| Formula | Method | Shortest bond from adsorbate Mo to surface Si [Å] | Shortest bond from adsorbate Mo to surface Mo [Å] | Mo-P bond length within the adsorbate [Å] | Longest F-P bond length within the adsorbate [Å] |
|---|---|---|---|---|---|
| Mo(PF3) adsorbed on Si-terminated hexagonal MoSi2(10-11) | rev-vdW-DF2 | 2.42 | 2.64 | 2.40 | 1.59 |